| formula | symmetry | system | method | remark | result |
|---|---|---|---|---|---|
| (110) tetragonal ClCsITl surface | P4mm, No. 99 | 13.7 Å thick film | r²SCAN+D3(BJ) | doubtful: it includes the strain energy of another functional's geometry | surface formation energy 0.1 J/m2 |
| cubic Al3Co | Pm-3m, No. 221 | - | DFT (PBEsol) | - | volume 13 A^3/atom |